DFT results

## mäkinenite (NiSe), neutral Se antisite on the Ni site, Se-rich limit, 30-atom supercell
LAK results
remark: doubtful: it includes the strain energy of another functional's geometry
ΔE_f: 3.44 eV

## Br1 Cl1 N2 Zr2, Zr-site Bi (site 1 of 2) in a sheet, on 1 of 8 sublattice sites
r²SCAN results
largest local magnetic moment (spin contribution): 0.100 μB

## AlGa3N4 [P-43m]
PBEsol+D3(BJ)-ATM results
average volume per atom: 11.0 Å3/atom

## CuZnS2 [P3m1], (11-20) surface, 7.5 Å film
r²SCAN results
work function Φ: 6.02 eV